Calculations on BaY2O4 (barium yttrium oxide) (Fd-3m, No. 227) with r2SCAN meta-GGA yield a mean phonon frequency (Ba) of 111 cm-1, a mean phonon frequency (Y) of 187 cm-1 and a mean phonon frequency (O) of 367 cm-1.
With HSE06 + SOC, we obtain for electron transport in Ca3Ga2O6 (I4/mmm, No. 139) a Seebeck coefficient at 900 K (doping 1e+18 per cm³) of -546 μV/K, a Seebeck coefficient at 900 K (doping 1e+19 per cm³) of -349 μV/K and a Seebeck coefficient at 900 K (doping 1e+20 per cm³) of -167 μV/K.
Calculations on La2CoCrO6 (R-3, No. 148) with r²SCAN+U and HSE06 yield a highest polar longitudinal frequency of 709 cm-1.
Calculations on Fe-langasite Sr3Fe3SbSi2O14 (absolute temperature 300 K) with r²SCAN+U yield a lattice thermal conductivity (a) of 1.1 W/(m K), a lattice thermal conductivity (b) of 1.1 W/(m K) and a lattice thermal conductivity (c) of 1.7 W/(m K).
With r²SCAN+U, we obtain for K2CoF4 (potassium tetrafluorocobaltate(II)) (C2/m, No. 12) a net magnetic moment of 0.00 μB per atom.
Calculations on ordered BaTe0.25Se0.25S0.5 (P2/m, No. 10) (absolute temperature 600 K) with r²SCAN+rVV10 yield a frequency below which heat is carried in 100 nm grains (50%) of 45 cm-1 and a frequency below which heat is carried in 100 nm grains (90%) of 89 cm-1.
With HSE06 + SOC, we obtain for electron transport in CdC5ONH5Cl2 (C2/c, No. 15) a highest power factor over relaxation time (300 K) of 8.2 ×10¹⁰ W/(m K² s), a highest power factor over relaxation time (600 K) of 11 ×10¹⁰ W/(m K² s) and a highest power factor over relaxation time (900 K) of 11 ×10¹⁰ W/(m K² s).
Calculations on EuFe4Al8 (I4/mmm, No. 139) with r2SCAN meta-GGA yield a highest phonon frequency of 388 cm-1, a mean phonon frequency of 238 cm-1, a Debye temperature of the mean phonon frequency of 457 K, a widest phonon gap of 0 cm-1, a zero point energy of 44.3 meV/atom and an isochoric specific heat at 298 K of 0.488 J/(g K).
Calculations on MgNiCoF6 (P-31c) with r²SCAN+U and HSE06 yield a static dielectric constant of 5.4.
With r²SCAN+U and HSE06, we obtain for Cs6Cr2O7 (P2_1/c, No. 14) an electronic permittivity of 3.15, an ionic permittivity of 8.08, a refractive index of 1.78, a birefringence of 0.010, a reflectance below the gap of 0.078 and an electronic polarisability of 35.0 Å³ per formula unit.
With r2SCAN meta-GGA, we obtain for 1:2 ordered perovskite barium magnesium niobate a highest phonon frequency of 798 cm-1, a highest longitudinal phonon frequency at gamma of 790 cm-1, a mean phonon frequency of 311 cm-1, a Debye temperature of the mean phonon frequency of 596 K, a widest phonon gap of 53 cm-1 and a zero point energy of 57.8 meV/atom.
Calculations on electron transport in RbV3O8 (P2_1/m, No. 11) with r²SCAN + SOC yield a Seebeck coefficient at 900 K (doping 1e+18 per cm³) of -740 μV/K, a Seebeck coefficient at 900 K (doping 1e+19 per cm³) of -542 μV/K, a Seebeck coefficient at 900 K (doping 1e+20 per cm³) of -343 μV/K and a Seebeck coefficient at 900 K (doping 1e+21 per cm³) of -145 μV/K.
Calculations on K3BeF5 (I4/mcm, No. 140) with r2SCAN meta-GGA (remark: without LO-TO splitting) yield a highest zone-center phonon frequency of 840 cm⁻¹.
With r2SCAN meta-GGA, we obtain for BiMg2O2(PO4) (Pnma, No. 62) an electronic permittivity of 3.31, an ionic permittivity of 8.21, a refractive index of 1.82, a birefringence of 0.132, a reflectance below the gap of 0.085 and an electronic polarisability of 12.8 Å³ per formula unit.
With r²SCAN + SOC, we obtain for p-type conduction in BiCuW2O8 (P-1, No. 2) (remark: The undoped crystal's own electrons and holes change the coefficient by 10 μV/K or more up to 10¹⁸ per cm³ at 600 K and up to 10¹⁹ at 900 K, and the second set's often at heavier doping and lower temperature too. Those values, of which some even have their sign reversed, hang on the gap, and on giving electrons and holes the same relaxation time. r2SCAN usually makes a gap too narrow. HSE06 gives these bands a gap of 1.81 eV; The holes are so heavy that they may hop rather than move in bands, which the calculation assumes) a Seebeck coefficient at 600 K (doping 1e+18 per cm³) of 719 μV/K, a Seebeck coefficient at 600 K (doping 1e+19 per cm³) of 574 μV/K, a Seebeck coefficient at 600 K (doping 1e+20 per cm³) of 375 μV/K and a Seebeck coefficient at 600 K (doping 1e+21 per cm³) of 176 μV/K.
With r²SCAN+U, we obtain for monoclinic FeNbO4 (P2/c) (at 300 K) a frequency below which heat is carried in 100 nm grains (50%) of 113 cm-1 and a frequency below which heat is carried in 100 nm grains (90%) of 306 cm-1.
Calculations on Ni2HfSb (P6_3/mmc, No. 194) with PBEsol + SOC yield a resistivity rise at 300 K of 0.36 % per K, a resistivity at 77 K of 8.3 μΩ cm, a resistivity of 8nm wire along best of three axes at 300 K of 51 μΩ cm, a current weighted mean free path at 300 K of 4.5 nm, a Drude lifetime at 300 K of 9.8 fs and an electronic thermal conductivity by Wiedemann Franz at 300 K of 15 W/(m K).
With PBEsol + SOC, we obtain for HfRhIrZn (F-43m) a plasma energy of 2.6 eV, a root mean square Fermi speed of 0.62 ×10⁶ m/s, a coupling weighted logarithmic mean phonon energy of 13 meV, a coupling weighted root mean square phonon energy of 16 meV, a lambda times mean square phonon energy of 17 meV² and a phonon energy below which half of lambda lies of 14 meV.
Calculations on electrons in CuGa2AsTe2 (I-4m2) with HSE06 + SOC yield a highest power factor over relaxation time (300 K) of 12 ×10¹⁰ W/(m K² s), a highest power factor over relaxation time (600 K) of 34 ×10¹⁰ W/(m K² s) and a highest power factor over relaxation time (900 K) of 57 ×10¹⁰ W/(m K² s).
With r²SCAN+U, we obtain for MnHf(SO4)3 (R3c, No. 161) a percent change of axes for 1 percent of volume (a) of 0.68 and a percent change of axes for 1 percent of volume (c) of -0.36.
With r2SCAN meta-GGA, we obtain for Ba3P6O6N8 (P-3, No. 147) a rms displacement at 298 K (Ba, c) of 0.093 Å, a rms displacement at 298 K (Ba, perpendicular to c) of 0.088 Å, a rms displacement at 298 K (P, c) of 0.066 Å, a rms displacement at 298 K (P, perpendicular to c) of 0.059 Å, a rms displacement at 298 K (O, c) of 0.076 Å and a rms displacement at 298 K (O, perpendicular to c) of 0.089 Å.
With r2SCAN meta-GGA, we obtain for Cu4Al (P2_13, No. 198) (absolute temperature 600 K) a frequency below which heat is carried (50%) of 48 cm-1 and a frequency below which heat is carried (90%) of 120 cm-1.
Calculations on CsClO3 (cesium chlorate) (R3m, No. 160) with r2SCAN meta-GGA yield a vibrational free energy (50 K) of 64 meV/atom, a vibrational free energy (100 K) of 59 meV/atom, a vibrational free energy (200 K) of 39 meV/atom, a vibrational free energy (298 K) of 11 meV/atom, a vibrational free energy (600 K) of -111 meV/atom and a vibrational free energy (1000 K) of -326 meV/atom.
Calculations on p-type conduction in ZnCN2 (zinc cyanamide) (R-3m, No. 166) with HSE06 + SOC yield a Seebeck coefficient at 600 K (doping 1e+18 per cm³) of 787 μV/K, a Seebeck coefficient at 600 K (doping 1e+19 per cm³) of 588 μV/K, a Seebeck coefficient at 600 K (doping 1e+20 per cm³) of 390 μV/K and a Seebeck coefficient at 600 K (doping 1e+21 per cm³) of 194 μV/K.